Calculated properties

rev-vdW-DF2//r2SCAN+rVV10 run on bare ruthenium(0001), reaction Ti(NMe2)4 → C8H23N4Ti* + H* (by C-H scission; Ti(NMe2)4 = tetrakis(dimethylamido)titanium) at a full inhibitor layer of acetylacetone (enol) (bound by Hacac → C5H7O2* + ½ H2; 2.5 per nm²), less one molecule per cell,, 1.57 nm² cell (remark: not checked against measurements) finished: apparent activation energy relative to the separated reactants = -0.28 eV, surface reaction barrier starting from the adsorbed state = 0.49 eV, shift of the transition-state energy by the inhibitor, inhibited less uninhibited surface, each at its best site = 2.37 eV, energy of the adsorbed products relative to the separated reactants = -0.77 eV
optB88-vdW//r2SCAN+rVV10 run on bare tungsten(110), reaction Hf(NMe2)4 → Hf(NMe2)3* + NMe2* (Hf(NMe2)4 = tetrakis(dimethylamido)hafnium) at a full inhibitor layer of butyl(dimethylamino)dimethylsilane (bound by SiMe2(nBu)(NMe2) → SiC8H20N* + ½ H2; 2.0 per nm²), less one molecule per cell,, 1.48 nm² cell (remark: not checked against measurements; from a constrained structure, not a true saddle; the top may be a constrained point on the way into the layer) finished: apparent activation energy relative to the separated reactants = -0.46 eV, shift of the transition-state energy by the inhibitor, inhibited less uninhibited surface, each at its best site = 2.50 eV